{"compound": "amorphous InGaZnO4 of low density (4.75 g/cm³)", "system": "O atom (bonded to 1 In, 1 Ga and 1 Zn; 3.33 Å from the defect) at an O vacancy (charge +2; the missing O was bonded to 2 In and 1 Ga; nearest metals Ga at 2.0 Å, In at 2.4 Å, Zn at 2.8 Å, Ga at 2.8 Å and In at 2.8 Å)", "method": "HSE06 on r2SCAN geometries", "remark": "such values missed their lab check; a learned potential made the glass; includes a lasting rearrangement of the glass", "quadrupole coupling C_Q of ¹⁷O [MHz]": 4.77}